| compound | system | method | remark | result |
|---|---|---|---|---|
| Zr_i in amorphous Si$_3$N$_4$ | charge state +1, E$_F$ at midgap, averaged over the lowest-energy site of each cell | DD-PBE0 on r2SCAN geometries | not checked against measurements; a learned potential made the glass; the guest binds to a flaw of the glass in some cells; an electronic state is unsure | solution energy (against a free Zr atom) -5.73 eV |
| amorphous In-Zn mixed oxide with a molar In-to-Zn ratio of 5:1 | O atom (of a hydroxyl; neighbours Zn at 2.04 Å (which has 4 O), In at 2.25 Å (6 O), In at 2.37 Å (6 O); H at 0.969 Å; 0.97 Å from the defect) at interstitial H (charge +1; as a hydroxyl; nearest metals Zn at 2.3 Å, Zn at 2.3 Å, In at 2.5 Å, In at 2.6 Å and In at 2.7 Å) | r2SCAN with half a core hole | such values missed their lab check; a learned potential made the glass | shift of the onset of the O K-edge absorption (relative to the same atom without the defect) 2.34 eV; shift of the centroid of the O K-edge absorption (relative to the same atom without the defect) 1.37 eV |
| PtI$_2$ on Pt(111) | - | rev-vdW-DF2 | - | shortest bond from adsorbate Pt to surface Pt 2.60 Å; shortest bond from adsorbate I to surface Pt 2.67 Å; Pt-I bond length within the adsorbate 2.62 Å |
| amorphous Ga-Zn mixed oxide with a molar Ga-to-Zn ratio of 2:1 | O atom (bonded to 2 Ga and 1 Zn; 3.21 Å from the defect) at an O vacancy holding two H (charge 0; as two H on metals; the missing O was bonded to 2 Ga and 2 Zn; nearest metals Ga at 2.2 Å, Ga at 2.4 Å, Zn at 2.5 Å, Zn at 2.6 Å and Ga at 3.6 Å) | HSE06 on r2SCAN geometries | such values missed their lab check; a learned potential made the glass | quadrupole coupling C_Q of ¹⁷O 5.31 MHz |